First-principles data

formula; symmetry; case; theory; remark; result
W2S3Se; Pc; two-dimensional crystal, 2L; HSE03; -; calculated smallest direct gap 1.794 eV
Zr2VAl3; R-3m; Ge-for-Al substitution, 1 out of 12; DFT (PBEsol); -; substitution energy -0.44 eV
GeAsSe; C2/m; two-dimensional crystal, 1L; HSE06+D3; -; calculated band gap 1.38 eV
Sr2OTe; Cmcm; -; MS-B86bl; doubtful: it includes the strain energy of another functional's geometry; formation energy -2.15 eV/atom
Co5Si; P4/mmm; (1 0 1)-oriented surface, 7.4-Å-thick slab; DFT (r2SCAN); -; calculated band gap 0.00 eV
Mg2PdBi; P4/mmm; -; DFT-LDA; -; density of states within about 0.2 eV of the Fermi level 0.395 states/eV per atom
6H-BaRuO3; P6_3/mmc; -; MACE-MPA-0 (machine-learned potential); -; formation energy -1.90 eV/atom
Ir2ZnAl; P4/mmm; Ag-for-Ir substitution, 1 out of 16; hybrid DFT (HSE06); -; density of states within about 0.4 eV of the Fermi level 0.191 states/eV per atom
La4Se7S; P1; -; hybrid DFT (HSE06); -; energy of mixing from LaSe2 and LaS2 in the P21/c structure 1.473 meV/atom
GdTe2; P4/nmm; -; PBEsol+SOC; doubtful; density of states within about 0.4 eV of the Fermi level 1.050 states/eV per atom
CuBSSe; I212121; Ga substituting for B, 1 in 10; r²SCAN+rVV10; -; substitution energy -0.80 eV
Sn2CN2O; Pccn; Se-for-N substitution, 1 out of 16; DFT (r2SCAN); -; "calculated widest gap near the Fermi level 0.802 eV; calculated gap between filled and empty levels 0.000 eV"
Pb2RuBiO6; -; (001)-oriented film, thickness ≈ 8 Å, indices referred to the ordered cell, Sn substituted for the outermost Pb; hybrid DFT (HSE06); -; net magnetic moment 0.30 μB/atom
β-PbO2; P4_2/mnm; (0 0 1)-oriented surface, 3.4-Å-thick slab; SCAN; doubtful: it includes the strain energy of another functional's geometry; surface energy 1.01 J/m2
La8SiGe5; I-4; Ga-for-Ge substitution (site 2 of 2), 1 out of 10; DFT (r2SCAN); -; density of states within about 0.4 eV of the Fermi level 0.495 states/eV per atom
KGdTe2; R-3m; -; DFT (PBEsol); -; largest spin moment on one atom 6.955 μB
HfV5Nb2Co4; I4/mmm; -; PBEsol+DMFT; -; calculated band gap 0.00 eV
MgY2Ag; P4/mmm; -; DFT (r2SCAN); -; volume 25.7 Å³/atom
HfWN2; P-6; -; BEEF-vdW; -; density of states within about 0.4 eV of the Fermi level 0.175 states/eV per atom
CrMn2Al; P4/mmm; -; DFT (PBEsol); -; "density of states within about 0.4 eV of the Fermi level 0.899 states/eV per atom; spin polarisation near the Fermi level -42.14 %; shear modulus (Hill average) 116.1 GPa; Young's modulus (Hill average) 296.4 GPa; elastic constant C11 389.3 GPa; elastic constant C12 125.8 GPa"
TeO3; R-3c; Ti substituting for Te, 1 in 8; r²SCAN+SOC; -; "net spin moment of the cell 1.973 μB; largest spin moment on one atom 0.213 μB; largest orbital moment on one atom, in size 0.002 μB"
Ba3Sr2Al5Sn; P-6m2; Hg-for-Al substitution (4-fold site), 1 out of 20; DFT (r2SCAN); -; density of states within about 0.4 eV of the Fermi level 0.400 states/eV per atom
Y8InSe4; I4/m; -; PET-OMat-S (machine-learned potential); -; "elastic constant C44 33.57 GPa; Poisson's ratio (Hill average) 0.302; longitudinal speed of sound in a polycrystal 4.144 km/s; transverse speed of sound in a polycrystal 2.205 km/s; elastic Debye temperature 242.9 K"
BaSrB2F10; Imm2; -; DFT (r2SCAN); -; volume 12.9 Å³/atom